DFT results

crystal  symmetry  system  functional  remark  result
Ag₂MoBr₆  R-3  -  r2SCAN  -  electronic density of states near the Fermi level (within about 0.2 eV) 0.549 states/eV per atom; DOS spin polarization near E_F 96.87 %; maximum site-projected spin moment 1.956 μB
Ti₂TaNbN₄  I4/mmm  -  HSE06  -  electronic density of states near the Fermi level (within about 0.2 eV) 0.360 states/eV per atom
Mo2CoNiSi2  R3m  (11-20) surface, 3.9 Å film  PBEsol  -  electronic density of states near the Fermi level (within about 0.2 eV) 0.884 states/eV per atom
ZrNiBi  Cmcm  sheet, layer number N = 1  BEEF-vdW  -  electronic density of states near the Fermi level (within about 0.2 eV) 0.600 states/eV per atom
(0 0 1) Ti₃Rh surface  Cmcm  film thickness 13.1 Å  HSE06  -  electronic density of states near the Fermi level (within about 0.2 eV) 0.536 states/eV per atom
Y₃ScIn₄  P4/mmm  -  PBEsol  -  electronic density of states near the Fermi level (within about 0.2 eV) 0.535 states/eV per atom; G_VRH 26.34 GPa; VRH-averaged elastic modulus E 69.71 GPa; stiffness matrix element C11 76.51 GPa; stiffness matrix element C12 59.15 GPa; stiffness matrix element C13 60.29 GPa
silicon sesquitelluride  P-31m  -  r2SCAN  -  electronic density of states near the Fermi level (within about 0.2 eV) 0.352 states/eV per atom
(10-10) V₂W₇ surface  P-3m1  film thickness 7.6 Å  r2SCAN  -  electronic density of states near the Fermi level (within about 0.2 eV) 0.768 states/eV per atom
(1 1 1) cubic potassium hexabromoiridate surface  -  film thickness 17.6 Å  r2SCAN+SOC  -  electronic density of states near the Fermi level (within about 0.2 eV) 0.529 states/eV per atom
La2AsBi  R-3m  -  BEEF-vdW  -  electronic density of states near the Fermi level (within about 0.2 eV) 0.138 states/eV per atom
(1 1 0) MgSc₃Ni₂ surface  P4/mmm  film thickness 8.9 Å  r2SCAN+rVV10  -  electronic density of states near the Fermi level (within about 0.2 eV) 0.708 states/eV per atom
(10-10) Ca₂Cu₃Ga surface  P6₃/mmc  film thickness 9.2 Å  PBEsol  -  electronic density of states near the Fermi level (within about 0.2 eV) 0.502 states/eV per atom
(1 1 0) Tl₂WCl₄Br₂ surface  C2/m  film thickness 11.4 Å  rev-vdW-DF2  -  electronic density of states near the Fermi level (within about 0.2 eV) 1.144 states/eV per atom
Hf4SiP  P4/mcc  (101) surface, 6.0 Å film  PBEsol  -  electronic density of states near the Fermi level (within about 0.2 eV) 0.820 states/eV per atom
La₂Pd₆In  P-3m1  -  PBEsol  doubtful  electronic density of states near the Fermi level (within about 0.2 eV) 0.319 states/eV per atom
YPd2Ga  Pnma  (001) surface, 8.3 Å film  HISS  -  electronic density of states near the Fermi level (within about 0.2 eV) 0.403 states/eV per atom